r2SCAN predicts that HfTi4N5 (I4/m) (-4.5% biaxial strain in the (100) plane, other dimensions held) has a mean distance to the nearest neighbour of 2.038 Å, a shortest distance from N to its first shell of neighbours of 2.017 Å and a longest distance from N to its first shell of neighbours of 2.171 Å.
LDA predicts that LuYSi2O7 (C2/c) has a hole mass (harmonic mean over directions) of 2.478 m_e.
PBEsol predicts that La4Zr3O12 (R-3) (+3% [11-20]/[0001] shear strain) has a calculated smallest direct gap of 3.886 eV.
In experiments on ZnS (P63mc), the band gap is 3.84 eV (6H). HSE06 predicts that 6H-ZnS (initial space group P63mc, form 2) has a calculated smallest direct gap of 3.424 eV.
GW (G₀W₀@PBE) gives half-Heusler TiPtSn (F-43m) a calculated smallest direct gap of 1.774 eV.
WC predicts that Ga2InAsSb2 (I-4m2) has a calculated band gap of 0.0 eV.
PBE predicts that Sn2GeSeTe2 (P-3m1) (-1.6% biaxial strain in the (0001) plane) (remark: doubtful) has an energy relative to the unstrained cell of 3.097 meV/atom.
MACE-MPA-0 (machine-learned potential) predicts that ordered Cd0.5Hg0.5Te (Cm) has a volume of 37 Å³ per atom.
optB88-vdW gives K3Sb2Cl9 (P321) ((0001) biaxial strain, ε_∥ = +3%, ε_⊥ = 0) an electron effective mass of 1.00 electron masses.
CHGNet 0.3.0 (machine-learned potential) predicts that Li2HfWO6 (C2) (uniaxially strained by -1.6% along [001]) has a volume of 13 Å³ per atom.
LDA gives a sheet of Fe2SbPSe6 (remark: doubtful) a work function of 4.7 eV.
PBEsol predicts that CoNiGeSi (Pmm2) has a mean Fermi velocity of 3.217 10⁵ m/s.